{"compound": "H-passivated Si(111) surface with one H bonded to each top-layer Si", "system": "band of the rock of CH3 bonded to Si (mixed with the antisymmetric Si-C stretch of CH3 bonded to Si; the 3rd highest in wavenumber of 3 such; 3 modes per cell) at the reacting site after the step Si-H* + SiMe3(NMe2) → Si-SiMe3* + HNMe2, slab model with a cell area of 1.2 nm²", "method": "r²SCAN+rVV10", "remark": "the product may have lower forms", "harmonic wavenumber (intensity-weighted mean) [cm-1]": 689, "harmonic wavenumber with D in place of H [cm-1]": 538}
{"compound": "β-Si3N4(10-10) functionalized with NH2 at 4.5/nm² and NH at 4.5/nm²", "system": "band of the scissor of NH2 bonded to Si (6 modes per cell), slab model with a cell area of 1.3 nm²", "method": "HSE06-D3(BJ)", "remark": "such values missed their lab check in r2SCAN+rVV10", "harmonic wavenumber (intensity-weighted mean) [cm-1]": 1589}
{"compound": "C", "space_group": "Fd-3m", "system": "interstitial H, charge -1, D3d symmetry, local vibrational mode: the 2nd highest of 2, a bend or wag of H across its bonds to C and C, 2-fold degenerate", "method": "HSE06 at r²SCAN's lattice", "harmonic wavenumber [cm-1]": 1511}
{"compound": "4H-SiC", "space_group": "P63mc", "system": "O on C's site next to interstitial H, 4H polytype, charge +1, C1 symmetry, local vibrational mode: the 2nd highest of 4, a bend or wag of H across its bonds to Si and Si", "method": "RPBE at r²SCAN's lattice", "remark": "the structure may be metastable in r2SCAN", "harmonic wavenumber [cm-1]": 1108}
{"compound": "α-cristobalite SiO2(101) surface with 4.9 single silanol groups per nm²", "system": "band of the Mo-O stretch of O bonded to Mo and Si (mixed with the Si-O stretch of O bonded to Mo and Si; one mode per cell) at the reacting site before the step O-MoCl4* + NH3 → O-MoCl3(NH2)* + HCl (earlier: MoCl5 binds at O-H and loses Cl as HCl), slab model with a cell area of 1.6 nm²", "method": "GGA-PBEsol", "remark": "such values missed their lab check in r2SCAN+rVV10", "harmonic wavenumber [cm-1]": 949}
{"compound": "bixbyite indium(III) oxide", "system": "N dopant on an O site paired with an In vacancy defect (N(O)–Vac(In)), charge +4, C1 symmetry, local vibrational mode: the 2nd highest of 6 found about its light atoms", "method": "PBEsol at r²SCAN's lattice", "remark": "its lab check passed, but had no case like this; further local modes may be missing", "harmonic wavenumber [cm-1]": 1290}
{"compound": "monoclinic HfO2", "space_group": "P21/c", "system": "interstitial C, charge +2, C1 symmetry, local vibrational mode: the 3rd highest of 3, mostly of atoms other than the defect's C", "method": "PBEsol at r²SCAN's lattice", "remark": "its lab check passed, but had no case like this; may lie within the host's longitudinal optical band", "harmonic wavenumber [cm-1]": 819}
{"compound": "gallium(III) nitride", "system": "F interstitial (F(i)), charge +1, C1 symmetry, local vibrational mode: the highest of 2, mainly a stretch of N-F", "method": "r²SCAN", "remark": "may lie within the host's longitudinal optical band", "harmonic wavenumber [cm-1]": 777, "harmonic wavenumber (¹⁵N in place of ¹⁴N at an N 1.52 Å from the defect's F) [cm-1]": 769}
{"compound": "h-boron nitride", "system": "N vacancy defect paired with a H interstitial (Vac(N)–H(i)), at the measured lattice, charge 0, Cs symmetry, local vibrational mode: the only one, mainly a stretch of B-H", "method": "HSE", "harmonic wavenumber [cm-1]": 2701}
{"compound": "gaseous HCS", "system": "name: thioformyl radical", "method": "ωB97X-D3(BJ)", "harmonic wavenumber (mode 1 of 3 in ascending order) [cm-1]": 824, "harmonic wavenumber (mode 2 of 3 in ascending order) [cm-1]": 1261, "harmonic wavenumber (mode 3 of 3 in ascending order) [cm-1]": 3157}
{"compound": "β-gallium(III) oxide", "space_group": "C2/m", "system": "C dopant on an O site (C(O)), charge -2, at a 4-fold site of O, Cs symmetry, local vibrational mode: the only one, mainly a stretch of Ga-C", "method": "RPBE at r²SCAN's lattice", "remark": "its lab check passed, but had no case like this", "harmonic wavenumber [cm-1]": 925}
{"compound": "zinc-blende Si0.5Ge0.5", "space_group": "F-43m", "system": "H interstitial (H(i)), an ordered alloy, charge -1, C3v symmetry, local vibrational mode: the highest of 3, mainly a stretch of Si-H", "method": "PBEsol at r²SCAN's lattice", "remark": "rough, as the stretch pulls hard on its neighbours", "harmonic wavenumber (64-site cell, one k-point) [cm-1]": 1336}
{"compound": "alpha-Al2O3", "space_group": "R-3c", "system": "interstitial N, charge 0, C1 symmetry, local vibrational mode: the only one found about its light atoms, mainly a stretch of O-N", "method": "HSE06 at r²SCAN's lattice", "remark": "its lab check passed, but had no case like this", "harmonic wavenumber [cm-1]": 1417}
{"compound": "gaseous CCl2", "system": "name: dichloromethylene", "method": "ωB97X-D3(BJ)", "harmonic wavenumber (mode 1 of 3 in ascending order) [cm-1]": 349, "harmonic wavenumber (mode 2 of 3 in ascending order) [cm-1]": 760, "harmonic wavenumber (mode 3 of 3 in ascending order) [cm-1]": 815}